Pd7Cd (No. 225), +2.4% uniaxial strain along [110], other dimensions held by MACE-MPA-0 (machine-learned potential) => lowest optical phonon frequency at Γ (imaginary shown as negative) 77.85 cm-1